[HSE06] In3AlAs4 (P-43m, No. 215), Ge(As), ordered phase of the alloy (remark: not converged with the cell's size; spin-orbit coupling matters here, and is left out; not checked against measurements): transition level above valence band (0/-1) = 0.14 eV, transition level below conduction band (0/-1) = 0.89 eV
[r2SCAN+rVV10] N_S point defect in suspended monolayer 1T-ZrS2 (remark: depends on the cell's size; one charge is never the lowest in HSE06 (negative U); such values missed their lab check): transition level above valence band (+1/0) = -0.23 eV, transition level below conduction band (+1/0) = 1.76 eV, transition level relative to the vacuum level (+1/0) = -7.03 eV
[HSE06] w-AlN, Li(Al), minimum-energy configuration at every charge state (remark: not checked against measurements): transition level above valence band (0/-1) = 1.08 eV, pressure coefficient of the transition level's height above the valence band (0/-1) = -5 meV/GPa, pressure coefficient of the transition level's depth below the conduction band (0/-1) = 49 meV/GPa
[DD-RSH-CAM] rhombohedral Sb2Te3, Ga(Sb) (remark: an unsure finite-size correction; spin-orbit coupling matters here, and is left out; a charge may not be stable; this method missed its lab check): transition level above valence band (0/-1) = 0.06 eV, transition level below conduction band (0/-1) = 0.22 eV, transition level above valence band (-1/-2) = 0.09 eV, transition level below conduction band (-1/-2) = 0.19 eV
[HSE06] ZrO2 (P42/nmc, No. 137), Ag(Zr) (remark: less sure for a partly filled d or f shell; a charge may not be stable; the host's gap may be too narrow): transition level above valence band (+1/0) = 1.19 eV, transition level below conduction band (+1/0) = 4.55 eV, transition level above valence band (0/-1) = 1.22 eV, transition level below conduction band (0/-1) = 4.52 eV
[HSE06] alpha-Si3N4, Nb(Si), 6c site, 4-fold coordinated by nitrogen, average site–N distance 1.74 Å (remark: less sure for a partly filled d or f shell; the host's gap may be too narrow; this method missed its lab check): transition level above valence band (+1/0) = 2.87 eV, transition level below conduction band (+1/0) = 3.27 eV, transition level above valence band (0/-1) = 3.97 eV, transition level below conduction band (0/-1) = 2.16 eV, transition level above valence band (-1/-3) = 5.50 eV, transition level below conduction band (-1/-3) = 0.63 eV
[dielectric-dependent range-separated hybrid r2SCAN] Ag on In's site in free-standing monolayer InSe (remark: the defect holds the carrier little better than the perfect sheet does; a charge is only barely stable; such values missed their lab check): transition level above valence band (+2/+1) = 0.10 eV, transition level below conduction band (+2/+1) = 3.08 eV, transition level relative to the vacuum level (+2/+1) = -6.85 eV, transition level above valence band (+1/0) = 0.29 eV, transition level below conduction band (+1/0) = 2.89 eV, transition level relative to the vacuum level (+1/0) = -6.66 eV
[DD-r2SCAN] diamond cubic Si (Fd-3m), interstitial Sc, net spin 1 μB at charge +2 and 2 μB at charge +1 (remark: the spin is unsure): transition level above valence band (+2/+1) = 0.49 eV, transition level below conduction band (+2/+1) = 0.66 eV [experimental value: Si (Fd-3m): defect level below the conduction band 0.5 eV (for Sc, double donor, interstitial)]
[DD-r2SCAN] beta-Ga2O3, Li(Ga)–H(i) center, minimum-energy configuration at every charge state (remark: not checked against measurements): transition level above valence band (+1/0) = 1.81 eV, pressure coefficient of the transition level's height above the valence band (+1/0) = -10 meV/GPa, pressure coefficient of the transition level's depth below the conduction band (+1/0) = 54 meV/GPa
[r2SCAN+rVV10 with HSE06 band edges] 2H-WSe2, Cu(i) (remark: a lower state may be missing; less sure for a partly filled d or f shell): transition level above valence band (+1/0) = 1.39 eV, transition level below conduction band (+1/0) = 0.12 eV
[HSE06] zinc-blende GaP, B(P) (remark: may be too deep): transition level above valence band (0/-1) = 0.25 eV, transition level below conduction band (0/-1) = 2.01 eV, transition level above valence band (-1/-2) = 0.65 eV, transition level below conduction band (-1/-2) = 1.61 eV
[r²SCAN] an extra Zn atom in amorphous Si3N4, mean over cells' lowest sites (remark: not checked against measurements; a learned potential made the glass; the guest binds to a flaw of the glass in some cells; a charge between them is left out, as it didn't stay on the guest): transition level above valence band (+2/0) = 1.30 eV
[G0W0 from r2SCAN + r2SCAN+rVV10 relaxation energies] zinc-blende ZnTe, B(Te) (remark: spin-orbit coupling matters here, and is left out; an unsure finite-size correction; not converged with the cell's size; not checked against measurements): transition level above valence band (-2/-3) = 1.93 eV
[DD-r2SCAN] alpha-Al2O3 (R-3c), C on O's site, in its lowest form at each charge (remark: not checked against measurements): transition level above valence band (0/-1) = 4.95 eV, pressure coefficient of the transition level's height above the valence band (0/-1) = 9 meV/GPa, pressure coefficient of the transition level's depth below the conduction band (0/-1) = 41 meV/GPa
[r²SCAN] monoclinic HfO2 (P21/c, No. 14), N(O)–Li(i) center, minimum-energy configuration at every charge state (remark: the pair may not be bound; its two charges lie on unlike sites or axes; not checked against measurements): transition level above valence band (+2/0) = 0.63 eV, pressure coefficient of the transition level's height above the valence band (+2/0) = -3 meV/GPa, pressure coefficient of the transition level's depth below the conduction band (+2/0) = 9 meV/GPa
[DD-r2SCAN] InGaZnO4 (P2/m, No. 10), N(O)–F(i) center, no cation disorder, lowest-energy defect geometry at each charge (remark: the pair may not be bound; its two charges lie on unlike sites or axes; not checked against measurements): transition level above valence band (-1/-2) = 3.25 eV, pressure coefficient of the transition level's height above the valence band (-1/-2) = -2 meV/GPa, pressure coefficient of the transition level's depth below the conduction band (-1/-2) = 25 meV/GPa
[DD-RSH-CAM + a hydrogenic model with r2SCAN's band mass] cubic AlP, Si(Al) (remark: not converged with the cell's size; this method missed its lab check): transition level above valence band (+1/0) = 2.44 eV, transition level below conduction band (+1/0) = 0.05 eV
[DD-RSH-CAM] rhombohedral YOF (R-3m), interstitial Ti (remark: a lower state may be missing; less sure for a partly filled d or f shell; the host's gap may be too wide; this method missed its lab check): transition level above valence band (+4/+3) = 3.18 eV, transition level below conduction band (+4/+3) = 5.34 eV, transition level above valence band (+3/+2) = 3.46 eV, transition level below conduction band (+3/+2) = 5.07 eV, transition level above valence band (+2/+1) = 6.86 eV, transition level below conduction band (+2/+1) = 1.66 eV
[G0W0 from r2SCAN + r2SCAN relaxation energies] Al7BN8 (Cm), In on Al's site, an ordered alloy, on the 4b site with 4 N neighbours at a mean 1.90 Å (remark: a charge may not be stable; the carriers may be the host's own; the host's gap may be too narrow; not converged with the cell's size; not checked against measurements): transition level above valence band (-1/-2) = 5.15 eV
[r2SCAN with HSE06 band edges + a hydrogenic model with r2SCAN's band mass] diamond-cubic Ge (Fd-3m), Be on Ge's site (remark: an unsure finite-size correction; spin-orbit coupling matters here, and is left out; this method missed its lab check): transition level above valence band (0/-1) = 0.01 eV, transition level below conduction band (0/-1) = 0.75 eV, transition level above valence band (-1/-2) = 0.05 eV, transition level below conduction band (-1/-2) = 0.71 eV [experimental value: Ge (Fd-3m): defect level above the valence band 24.81 meV (for Be, acceptor, optical ionisation energy), defect level above the valence band 24.81 meV (for Be, double acceptor, first level, optical ionisation), defect level above the valence band 0.05802 eV (for Be, singly ionized double acceptor, optical absorption)]
[DD-RSH-CAM] α-AlF3 (R-3c), interstitial Cl (remark: a lower state may be missing; the host's gap may be too wide; this method missed its lab check): transition level above valence band (+1/0) = 5.70 eV, transition level below conduction band (+1/0) = 9.81 eV
[HISS] zinc-blende SiGe, Hg(Si), alloy with ordered site occupancy, spin-only moment 2 μ_B at charge state 0, 1 μ_B at charge state -1 (remark: the spin is unsure; this method missed its lab check): transition level above valence band (0/-1) = 0.45 eV, transition level below conduction band (0/-1) = 0.90 eV
[r²SCAN] HfSiO4 (I41/amd), vacancy of Si, net spin 1 μB at charge -3 and 0 μB at charge -4, in a metastable form at charge -3 (remark: one charge is never the lowest (negative U); an unsure charge correction; this method missed its lab check): transition level above valence band (-3/-4) = 1.85 eV, transition level below conduction band (-3/-4) = 4.14 eV
[r²SCAN] nickel interstitial in hydrogenated SiCN glass, 39 at.% hydrogen, average of the lowest-energy sites of the cells (remark: not checked against measurements; the glass is a bond-switching model): transition level above valence band (+2/+1) = 0.26 eV, transition level above valence band (+1/0) = 1.13 eV, transition level above valence band (0/-1) = 2.61 eV